DFT results

With r²SCAN+rVV10, we obtain for an S atom (in CH3O3S; bonded to 3 O and C) of the adsorbed product of the step OH* + MeSO3H → O3SMe* + H2O on surface-hydroxylated m-HfO2(-111) (2.3 OH_t and 2.3 OH_br per nm²) (θ = 0.76 nm⁻²) (remark: the product may have lower forms) a shortest S–O bond length of 1.45 Å, a largest bonded S–O distance of 1.50 Å, a d_S-C of 1.76 Å and a vertical offset Δz from the highest non-H atom of the pre-adsorption surface of 0.9 Å.

With r²SCAN+rVV10, we obtain for an S atom (in CH4O2S, which has no bond to the surface; bonded to 2 O and C) of reacted MeSO3H (split into CH4O2S (with no bond to the surface) and O (on Si)) on silicon (100) surface (2×1) whose dimers each carry one hydrogen atom and one OH group, with all the groups on the same side of the row (θ = 0.85 nm⁻²) (remark: other products may be lower) a shortest S–O bond length of 1.47 Å, a largest bonded S–O distance of 1.64 Å, a d_S-C of 1.79 Å and a vertical offset Δz from the highest non-H atom of the pre-adsorption surface of 1.4 Å.

Calculations on an S atom (in CH3O3S; bonded to 3 O and C) of reacted MeSO3H (split into CH3O3S (on Zr) and H (on O)) on hydroxylated monoclinic ZrO2(-111), with 4.5 bridging OH per nm² (coverage 0.75 per nm²) with r²SCAN+rVV10 (remark: other products may be lower) yield a shortest S–O bond length of 1.44 Å, a largest bonded S–O distance of 1.50 Å, a d_S-C of 1.76 Å and a vertical offset Δz from the highest non-H atom of the pre-adsorption surface of 1.3 Å.